DFT results

1. 4H-SiC in P63mc, Be on Si's site next to Mg on Si's site, 4H polytype, charge 0, spin 1, on the hexagonal site of Si and the hexagonal site of Si, about C1 symmetry: HSE06 (remark: may be spin-contaminated) net spin on all the Be atoms -0.03 electrons, net spin on all the C atoms 1.85 electrons, net spin on all the Mg atoms 0.14 electrons, net spin on all the Si atoms 0.04 electrons
2. alpha-gallium nitride, beryllium–manganese complex (Be_Ga–Mn_Ga), net charge -1, S = 2 spin state, roughly Cs-symmetric: HSE06 net spin on all the Be atoms 0.01 electrons, net spin on all the Ga atoms 0.09 electrons, net spin on all the Mn atoms 3.85 electrons, net spin on all the N atoms 0.05 electrons